Calculated properties

## In2Sc2LaN5 (Imm2)
rev-vdW-DF2 results
remark: doubtful: it includes the strain energy of another functional's geometry
energy of formation: -1.00 eV/atom

## CsKAsF6 (P3m1)
SevenNet-0 (machine-learned potential) results
elastic constant C44: 5.83 GPa
Poisson's ratio (Hill average): 0.285
longitudinal speed of sound in a polycrystal: 2.608 km/s
transverse speed of sound in a polycrystal: 1.430 km/s
elastic Debye temperature: 177.2 K

## Zn3LaAl8 (P3m1)
hybrid DFT (HSE06) results
density of states within about 0.4 eV of the Fermi level: 0.386 states/eV per atom

## ordered TaSb0.25As1.75 (P1)
PET-MAD-S 1.6 (machine-learned potential) results
volume: 18.7 Å³/atom